[r2SCAN] NbTiMo2Si4 [Pm]: intrinsic resistivity at 300 K = 72.2 μΩ·cm
[PBEsol] orthorhombic TaMoPt₂ [Pmmm]: intrinsic resistivity at 300 K = 23.9 μΩ·cm
[PBEsol] HfNbMo2 [Pm]: intrinsic resistivity at 300 K = 15.2 μΩ·cm
[r2SCAN] Sr3InO [Pm-3m]: intrinsic resistivity at 300 K = 65.9 μΩ·cm
[PBEsol] tetragonal SrAgGaN [P4/nmm]: intrinsic resistivity at 300 K = 26.0 μΩ·cm
[r2SCAN] AgAl [Cmme]: intrinsic resistivity at 300 K = 9.7 μΩ·cm
[PBEsol] Sr2Cu2In [Immm]: intrinsic resistivity at 300 K = 28.6 μΩ·cm
[r2SCAN] tetragonal PdNiGe [P4/nmm], -0.5% strain applied along the [001] axis: intrinsic resistivity at 300 K = 11.5 μΩ·cm